- Al-W co-doped m-HfO₂ (P21/c), 12.5 cat% Al and 6.25 cat% W, zero stress, one Hf₂₆Al₄W₂O₆₄ special quasirandom structure (SQS): DFT (LDA) mean static permittivity (at fixed strain) 19.0, lowest principal static permittivity (at fixed strain) 14.9, middle principal static permittivity (at fixed strain) 19.1, highest principal static permittivity (at fixed strain) 22.8
- monoclinic Hf₀.₅Zr₀.₅O₂, space group P21/c, doped with holmium (18.8% of cation sites) and containing 4.69% compensating oxygen vacancies, zero stress, one Hf₁₃Zr₁₃Ho₆O₆₁ special quasirandom structure (SQS): r2SCAN+rVV10 mean static permittivity (at fixed strain) 17.6, lowest principal static permittivity (at fixed strain) 15.6, middle principal static permittivity (at fixed strain) 18.1, highest principal static permittivity (at fixed strain) 19.1
- Ga-P co-doped m-Hf₀.₅Zr₀.₅O₂ (P21/c), 3.12 cat% Ga and 3.12 cat% P, zero stress, one Hf₁₅Zr₁₅GaPO₆₄ special quasirandom structure (SQS): DFT (LDA) mean static permittivity (at fixed strain) 18.2, lowest principal static permittivity (at fixed strain) 15.4, middle principal static permittivity (at fixed strain) 18.6, highest principal static permittivity (at fixed strain) 20.5
- tetragonal P42/nmc ZrO₂ co-doped with Y on 6.25% of cation sites and H on 3.12% of anion sites, zero stress, one Zr₃₀Y₂O₆₂H₂ special quasirandom structure (SQS): DFT-HSE06 (remark: the same calculation in r2SCAN+rVV10 missed its lab check) mean static permittivity (at fixed strain) 48.5, lowest principal static permittivity (at fixed strain) 19.5, middle principal static permittivity (at fixed strain) 60.1, highest principal static permittivity (at fixed strain) 65.9
- Sr-Ta co-doped m-HfO₂ (P21/c), 3.12 cat% Sr and 6.25 cat% Ta, zero stress, one Hf₂₉Ta₂SrO₆₄ special quasirandom structure (SQS): DFT-PBEsol mean static permittivity (at fixed strain) 19.0, lowest principal static permittivity (at fixed strain) 15.3, middle principal static permittivity (at fixed strain) 19.8, highest principal static permittivity (at fixed strain) 21.9
- B1 CaO with 4 substitutional Be on the Ca sublattice per 16-formula-unit supercell, one quasi-random atomic arrangement, lattice vectors frozen at their stress-free values, symmetry P1, pseudo-cubic axes a, b, c from shortest to longest, one domain at 0 K: DFT (LDA) (remark: the same calculation in r2SCAN+rVV10 missed its lab check) mean static permittivity 11.1, static permittivity along a 10.3, static permittivity along b 11.5, static permittivity along c 11.5
- BaTiO₃ (perovskite, 8 f.u. cell, 1 Bi in place of Ba, 1 Sc in place of Ti), single stress-free SQS, space group R3m, pseudocubic axes a ≤ b ≤ c, single-domain response at 0 K and constant strain: r2SCAN+rVV10 with PBEsol's Born charges and ε∞ (remark: this method missed its lab check; the cell is polar, so this may be a frozen ferroelectric's response) mean static permittivity 42.2, static permittivity along a 42.2, static permittivity along b 42.2, static permittivity along c 42.2
- magnesium and molybdenum co-doped tetragonal-phase HfO₂ (P42/nmc), at 3.12% and 3.12% of cation sites, respectively, zero stress, one Hf₃₀MgMoO₆₄ special quasirandom structure (SQS): DFT-HSE06 (remark: the same calculation in r2SCAN+rVV10 missed its lab check; the tetragonal cell is distorted, and is tetragonal only on average; the cell is held, and may deform if free) mean static permittivity (at fixed strain) 43.2, lowest principal static permittivity (at fixed strain) 19.3, middle principal static permittivity (at fixed strain) 53.5, highest principal static permittivity (at fixed strain) 56.9
- RP-phase Sr₄Ti₃O₁₀ co-doped with 2 La and 2 Na at the Sr site per 2 f.u., lowest arrangement found, stress-free, space group Pc, the ideal Ruddlesden-Popper cell's axes a ≤ b, single domain at 0 K and fixed strain: DFT-PBEsol (remark: the same calculation in r2SCAN+rVV10 missed its lab check; the Ruddlesden-Popper cell can't hold tilts that may lower it; the cell is polar, so this may be a frozen ferroelectric's response; its symmetry isn't settled) mean static permittivity 93.1, static permittivity along a 129, static permittivity along b 129, static permittivity along c 21.7
- Sr₅Ti₄O₁₃:Ca (Ruddlesden-Popper structure, 2 Ca in place of Sr per 2 f.u.), lowest arrangement found, stress-free, space group Cc, the ideal Ruddlesden-Popper cell's axes a ≤ b, single domain at 0 K and fixed strain: DFT (LDA) (remark: the same calculation in r2SCAN+rVV10 missed its lab check; functionals disagree over twofold along one direction; the cell is polar, so this may be a frozen ferroelectric's response) mean static permittivity 122, static permittivity along a 161, static permittivity along b 161, static permittivity along c 43.9
- CaTiO₃ (perovskite, 8 f.u. cell, 2 Bi in place of Ca, 2 Sc in place of Ti), one quasi-random atomic arrangement, lattice vectors frozen at their stress-free values, symmetry P1, pseudo-cubic axes a, b, c from shortest to longest, one domain at 0 K: DFT (LDA) (remark: the same calculation in r2SCAN+rVV10 missed its lab check; the perovskite cell's tilts and polarity may come from its cation order; the cell is polar, so this may be a frozen ferroelectric's response; r2SCAN+rVV10 overestimates undoped CaTiO3's permittivity) mean static permittivity 98.8, static permittivity along a 97.8, static permittivity along b 122, static permittivity along c 76.4
- perovskite SrHfO₃ with 1 Hf replaced by C in a supercell of 8 formula units, relaxed to zero stress, space group P1, pseudocubic a ≤ b ≤ c, monodomain at 0 K, strain clamped: DFT-PBEsol (remark: the same calculation in r2SCAN+rVV10 missed its lab check) mean static permittivity 25.2, static permittivity along a 25.4, static permittivity along b 23.7, static permittivity along c 26.4
- scandium and tungsten co-doped tetragonal-phase ZrO₂ (P42/nmc), at 12.5% and 6.25% of cation sites, respectively, zero stress, one Zr₂₆Sc₄W₂O₆₄ special quasirandom structure (SQS): r2SCAN+rVV10 (remark: this method missed its lab check) mean static permittivity (at fixed strain) 41.9, lowest principal static permittivity (at fixed strain) 22.2, middle principal static permittivity (at fixed strain) 45.1, highest principal static permittivity (at fixed strain) 58.4
- holmium-doped tetragonal HfO₂ (space group P42/nmc) with Ho on 18.8% of its cation sites and compensating vacancies on 4.69% of its O sites, zero stress, one Hf₂₆Ho₆O₆₁ special quasirandom structure (SQS): r2SCAN+rVV10 (remark: this method missed its lab check; the tetragonal cell is distorted, and is tetragonal only on average; linear only in small fields; nearer to cubic than to tetragonal) mean static permittivity (at fixed strain) 28.8, lowest principal static permittivity (at fixed strain) 24.9, middle principal static permittivity (at fixed strain) 26.2, highest principal static permittivity (at fixed strain) 35.3
- B1 MgO with 8 substitutional Be on the Mg sublattice per 16-formula-unit supercell, most stable configuration found, fully relaxed (zero stress), space group I41/a, a ≤ b ≤ c in pseudocubic setting, single domain, clamped, 0 K: r2SCAN+rVV10 with PBEsol's Born charges and ε∞ (remark: this method missed its lab check; the rock-salt cell is probably only metastable; the rock-salt cell is far from its ideal form; r2SCAN+rVV10 misses the rise in permittivity seen in real (Be,Mg)O films) mean static permittivity 8.62, static permittivity along a 8.60, static permittivity along b 8.63, static permittivity along c 8.63
- yttrium and phosphorus co-doped tetragonal-phase HfO₂ (P42/nmc), at 3.12% and 3.12% of cation sites, respectively, zero stress, one Hf₃₀YPO₆₄ special quasirandom structure (SQS): DFT-HSE06 (remark: the same calculation in r2SCAN+rVV10 missed its lab check; the tetragonal cell is distorted, and is tetragonal only on average; the cell is held, and may deform if free) mean static permittivity (at fixed strain) 35.1, lowest principal static permittivity (at fixed strain) 21.8, middle principal static permittivity (at fixed strain) 33.8, highest principal static permittivity (at fixed strain) 49.8
- BaTiO₃ (perovskite, 8 f.u. cell, 1 Nb in place of Ti, 1 N in place of O), lowest-energy configuration found, relaxed at zero stress, space group Cm, pseudocubic axes a ≤ b ≤ c, single domain, clamped, 0 K: DFT-PBEsol (remark: the same calculation in r2SCAN+rVV10 missed its lab check; the cell is polar, so this may be a frozen ferroelectric's response) mean static permittivity 55.8, static permittivity along a 67.5, static permittivity along b 67.5, static permittivity along c 32.3